HSE06 run on Tl2HgS2 [Pnnm] finished: calculated direct band gap = 1.94 eV
HSE06 run on TlAgMn3Te4 [#46] finished: calculated direct band gap = 2.08 eV, calculated band gap with SOC = 1.77 eV
HSE06 run on Ag3ZrTeI5 [#8] finished: calculated direct band gap = 2.01 eV, calculated band gap with SOC = 1.72 eV
HSE06 run on ZnAl2GeSb4 [#121] finished: calculated direct band gap = 1.08 eV
HSE06 run on La2O2Te [P-3m1] finished: calculated direct band gap = 2.17 eV, calculated band gap with SOC = 1.76 eV
HSE06 run on AgAuAs2Te2 [#2] finished: calculated direct band gap = 0.56 eV
HSE06 run on CsTaF6 [R-3] finished: calculated direct band gap = 8.70 eV, calculated band gap with SOC = 8.45 eV
HSE06 run on NaZnAs [P4/nmm] finished: calculated direct band gap = 1.15 eV, theoretical density = 4.41 g/cc, decomposition energy ΔE_d (compound minus competing phases) = -93 meV atom⁻¹
HSE06 run on Ba2CdTe3 [Pnma] finished: calculated direct band gap = 2.16 eV
HSE06 run on calcium metaborate (CaB2O4) [#15] finished: calculated direct band gap = 7.32 eV
HSE06 run on ZnBe4Te4Se [#160] finished: calculated direct band gap = 2.57 eV, calculated band gap with SOC = 2.26 eV, theoretical density = 5.10 g/cc, decomposition energy ΔE_d (compound minus competing phases) = 34 meV atom⁻¹
HSE06 run on ReIrGeSi2 [#60] finished: calculated direct band gap = 0.80 eV